Task: estimate the r2SCAN+rVV10 result for K on Al's site in Al2SbAs (P-4m2) (an ordered alloy).
Answer: distance from the K atom to its nearest neighbour, As (charge -2) 2.91 Å and displacement of the K atom from the lattice site (charge -2) 1.01 Å